DFT results

HISS predicts that substitutional Cr on the Hf site in baddeleyite-type HfO2 (total magnetic moment 1 μB for q = +1 and 2 μB for q = 0) has a configuration coordinate displacement ΔQ for the +1/0 transition of 3.37 amu^½ Å and a maximum atomic displacement between charge states +1 and 0 of 0.26 Å.